Relaxed structures from a DFT study of Hf(CH2) adsorbed on Si-terminated HfSi(210) (axes b < c < a)

They can include metastable forms and reference structures, such as a clean host or a free molecule. Learned potentials proposed many of the starting structures, and made any amorphous part.

A slab (CH2Hf25Si24), relaxed in rev-vdW-DF2 with the first 20 atoms held:
52
Lattice="11.48 0 0 -4.7718 9.3161 0 0 0 22.5" pbc="T T F"
Si 0.788 1.233 6
Si 4.815 4.577 6
Si -1.598 5.891 6
Si 2.429 9.235 6
Hf 9.566 1.217 6.156
Hf 3.223 2.393 6.156
Hf 7.18 5.875 6.156
Hf 0.837 7.051 6.156
Hf 6.514 2.595 6.669
Hf 0.172 3.771 6.669
Hf 4.129 7.253 6.669
Hf -2.214 8.428 6.669
Si 4.923 0.411 6.825
Si 8.95 3.754 6.825
Si 2.537 5.069 6.825
Si 6.564 8.412 6.825
Si 2.329 3.303 8.543
Si 7.395 4.618 8.543
Si -0.057 7.961 8.543
Si 5.009 9.276 8.543
Hf 4.691 4.65 8.709
Hf 0.741 1.109 8.765
Hf -1.65 5.76 8.761
Hf 2.304 9.25 8.753
Hf 4.016 1.317 9.231
Hf 1.644 5.993 9.233
Si 6.475 2.5 9.307
Hf 9.196 2.484 9.262
Hf 6.787 7.146 9.255
Si 0.078 3.753 9.352
Si 4.071 7.188 9.418
Si -2.313 8.409 9.355
Si 4.9 3.31 10.988
Hf 2.231 3.336 11.201
Hf 7.321 4.499 11.223
Hf -0.152 7.985 11.19
Hf 4.986 9.2 11.205
Si -2.55 6.72 11.346
Si -0.143 2.071 11.358
Si 2.574 7.97 11.377
Hf 1.605 0.076 11.633
Hf 6.73 1.259 11.609
Hf -0.807 4.728 11.628
Hf 4.372 5.821 11.85
Si 1.557 5.864 12.027
Si 9.028 2.535 12.102
Si 6.665 7.236 12.053
Si 4.023 1.206 12.168
Hf 5.314 3.322 13.492
C 4.371 5.097 14.049
H 3.434 5.352 14.562
H 5.262 5.418 14.656

A slab (CH2Hf25Si24), relaxed in rev-vdW-DF2 with the first 20 atoms held:
52
Lattice="11.48 0 0 -4.7718 9.3161 0 0 0 22.5" pbc="T T F"
Si 0.788 1.233 6
Si 4.815 4.577 6
Si -1.598 5.891 6
Si 2.429 9.235 6
Hf 9.566 1.217 6.156
Hf 3.223 2.393 6.156
Hf 7.18 5.875 6.156
Hf 0.837 7.051 6.156
Hf 6.514 2.595 6.669
Hf 0.172 3.771 6.669
Hf 4.129 7.253 6.669
Hf -2.214 8.428 6.669
Si 4.923 0.411 6.825
Si 8.95 3.754 6.825
Si 2.537 5.069 6.825
Si 6.564 8.412 6.825
Si 2.329 3.303 8.543
Si 7.395 4.618 8.543
Si -0.057 7.961 8.543
Si 5.009 9.276 8.543
Hf 2.306 9.308 8.709
Hf 0.736 1.102 8.761
Hf 4.69 4.591 8.753
Hf -1.645 5.768 8.765
Hf 4.03 1.335 9.233
Hf 1.629 5.974 9.231
Hf 9.172 2.488 9.255
Hf 6.81 7.142 9.262
Si 4.089 7.158 9.307
Si 6.457 2.53 9.418
Si 0.073 3.751 9.355
Si -2.308 8.411 9.352
Si 2.514 7.967 10.987
Hf 2.235 3.326 11.19
Hf 7.372 4.542 11.205
Hf -0.155 7.994 11.201
Hf 4.935 9.158 11.224
Si -0.164 2.062 11.346
Si 4.96 3.311 11.377
Si -2.529 6.729 11.358
Hf 1.579 0.07 11.628
Hf -0.781 4.734 11.633
Hf 4.344 5.917 11.609
Hf 6.759 1.162 11.849
Si 3.943 1.206 12.027
Si 9.051 2.578 12.053
Si 6.642 7.194 12.102
Si 1.637 5.863 12.168
Hf 2.925 7.979 13.492
C 6.756 0.438 14.048
H 5.821 0.702 14.561
H 7.65 0.748 14.659

A slab (CH2Hf25Si24), relaxed in rev-vdW-DF2 with the first 20 atoms held:
52
Lattice="11.48 0 0 -4.7718 9.3161 0 0 0 22.5" pbc="T T F"
Si 0.788 1.233 6
Si 4.815 4.577 6
Si -1.598 5.891 6
Si 2.429 9.235 6
Hf 9.566 1.217 6.156
Hf 3.223 2.393 6.156
Hf 7.18 5.875 6.156
Hf 0.837 7.051 6.156
Hf 6.514 2.595 6.669
Hf 0.172 3.771 6.669
Hf 4.129 7.253 6.669
Hf -2.214 8.428 6.669
Si 4.923 0.411 6.825
Si 8.95 3.754 6.825
Si 2.537 5.069 6.825
Si 6.564 8.412 6.825
Si 2.329 3.303 8.543
Si 7.395 4.618 8.543
Si -0.057 7.961 8.543
Si 5.009 9.276 8.543
Hf 4.691 4.665 8.679
Hf 0.745 1.099 8.753
Hf -1.658 5.757 8.774
Hf 2.302 9.258 8.758
Hf 4.018 1.307 9.213
Hf 9.199 2.478 9.248
Hf 1.64 6.003 9.238
Hf 6.793 7.147 9.247
Si 6.475 2.493 9.339
Si 0.081 3.762 9.341
Si 4.068 7.194 9.383
Si -2.31 8.4 9.354
Si 4.852 3.321 10.918
Hf 2.225 3.361 11.198
Hf -0.168 7.993 11.192
Hf 4.997 9.198 11.192
Si -0.101 2.062 11.307
Hf 7.305 4.448 11.322
Si -2.568 6.695 11.363
Si 2.554 8.026 11.378
Hf 1.587 0.041 11.636
Hf -0.783 4.726 11.632
Hf 4.345 5.848 11.639
Hf 6.713 1.364 11.72
Si 9.161 2.499 12.035
Si 3.997 1.189 12.11
Si 1.598 5.88 12.067
Si 6.632 7.209 12.064
C 6.816 3.078 13.412
Hf 4.695 3.415 13.446
H 7.339 4.061 13.606
H 7.319 2.4 14.135

A slab (CH2Hf25Si24), relaxed in rev-vdW-DF2 with the first 20 atoms held:
52
Lattice="11.48 0 0 -4.7718 9.3161 0 0 0 22.5" pbc="T T F"
Si 0.788 1.233 6
Si 4.815 4.577 6
Si -1.598 5.891 6
Si 2.429 9.235 6
Hf 9.566 1.217 6.156
Hf 3.223 2.393 6.156
Hf 7.18 5.875 6.156
Hf 0.837 7.051 6.156
Hf 6.514 2.595 6.669
Hf 0.172 3.771 6.669
Hf 4.129 7.253 6.669
Hf -2.214 8.428 6.669
Si 4.923 0.411 6.825
Si 8.95 3.754 6.825
Si 2.537 5.069 6.825
Si 6.564 8.412 6.825
Si 2.329 3.303 8.543
Si 7.395 4.618 8.543
Si -0.057 7.961 8.543
Si 5.009 9.276 8.543
Hf 4.695 4.586 8.748
Hf 2.306 9.295 8.709
Hf 0.732 1.11 8.765
Hf -1.645 5.766 8.759
Hf 4.032 1.347 9.242
Hf 1.636 5.977 9.216
Hf 6.808 7.139 9.231
Hf 9.179 2.483 9.251
Si -2.307 8.427 9.343
Si 6.466 2.523 9.393
Si 0.072 3.754 9.351
Si 4.098 7.144 9.369
Si 2.515 7.959 11.004
Hf 2.223 3.334 11.189
Hf 7.376 4.542 11.194
Hf -0.154 8.015 11.192
Hf 4.935 9.187 11.213
Si -2.528 6.747 11.328
Si -0.173 2.068 11.351
Si 4.947 3.356 11.376
Hf 1.592 0.093 11.622
Hf -0.844 4.715 11.62
Hf 6.741 1.181 11.672
Hf 4.318 5.982 11.851
Si 6.698 7.216 12.018
Si 3.984 1.221 12.06
Si 9.016 2.554 12.068
Si 1.542 5.837 12.069
Hf 2.339 7.924 13.543
C 4.141 6.917 13.942
H 5.048 7.286 14.438
H 3.557 6.259 14.657

A slab (CH2Hf25Si24), relaxed in rev-vdW-DF2 with the first 20 atoms held:
52
Lattice="11.48 0 0 -4.7718 9.3161 0 0 0 22.5" pbc="T T F"
Si 0.788 1.233 6
Si 4.815 4.577 6
Si -1.598 5.891 6
Si 2.429 9.235 6
Hf 9.566 1.217 6.156
Hf 3.223 2.393 6.156
Hf 7.18 5.875 6.156
Hf 0.837 7.051 6.156
Hf 6.514 2.595 6.669
Hf 0.172 3.771 6.669
Hf 4.129 7.253 6.669
Hf -2.214 8.428 6.669
Si 4.923 0.411 6.825
Si 8.95 3.754 6.825
Si 2.537 5.069 6.825
Si 6.564 8.412 6.825
Si 2.329 3.303 8.543
Si 7.395 4.618 8.543
Si -0.057 7.961 8.543
Si 5.009 9.276 8.543
Hf 4.691 4.65 8.709
Hf 0.741 1.109 8.765
Hf -1.65 5.76 8.761
Hf 2.304 9.25 8.753
Hf 4.015 1.317 9.231
Hf 1.644 5.993 9.233
Si 6.475 2.5 9.307
Hf 9.196 2.484 9.262
Hf 6.787 7.146 9.255
Si 0.078 3.753 9.352
Si 4.071 7.188 9.418
Si -2.313 8.409 9.355
Si 4.901 3.309 10.987
Hf 2.232 3.336 11.202
Hf 7.321 4.5 11.224
Hf -0.151 7.985 11.19
Hf 4.986 9.2 11.205
Si -2.549 6.72 11.346
Si -0.143 2.071 11.358
Si 2.575 7.97 11.377
Hf 1.605 0.076 11.633
Hf 6.73 1.259 11.609
Hf -0.807 4.728 11.628
Hf 4.373 5.821 11.848
Si 1.557 5.864 12.027
Si 9.028 2.536 12.102
Si 6.665 7.237 12.053
Si 4.023 1.206 12.168
Hf 5.31 3.323 13.492
C 4.372 5.099 14.047
H 3.437 5.367 14.559
H 5.267 5.407 14.656
